CeK₂I₆ (space group R3̄, #148)
functional: r²SCAN+rVV10
hole mass (in the ab plane): 5.0 m_e
hole mass (along c): 2.8 m_e

LaHfSbO6 (space group P-31c)
functional: HSE06
theoretical least direct gap: 5.58 eV
theoretical band gap with spin-orbit coupling: 5.45 eV
theoretical least direct gap with spin-orbit coupling: 5.54 eV